DFT results

TiNiCuAl [F-43m], (110) surface, 4.2 Å film / r2SCAN meta-GGA / workfunction: 4.47 eV
TaNbAgS4, neutral Ag-on-Nb antisite in a sheet, 28-atom cell / optB88-vdW (remark: doubtful) / workfunction: 5.64 eV
NbSe$_{5}$ [Cmcm], 2D sheet, number of layers: 1 / DFT-LDA (remark: doubtful) / workfunction: 4.42 eV
SrNiAs$_{2}$(100) surface [Cmcm], 8.7 Å thick film / r2SCAN meta-GGA / workfunction: 3.60 eV